First-principles data

Compound & Symmetry & Case & Theory & Remark & Surface energy [J/m2] \\
\hline
(110)-oriented HfBiCl7 surface & No. 26 & - & r2SCAN+rVV10 & - & 0.1 \\
(13-1)-oriented NbPO5 surface & No. 5 & - & DFT (r2SCAN) & - & 0.4 \\
HfTaN3 & Pnma & (101) surface & DFT (r2SCAN) & - & 2.0 \\
(311)-oriented InCsCl3 surface & No. 225 & - & DFT (r2SCAN) & perhaps lowered by a distortion & 0.2 \\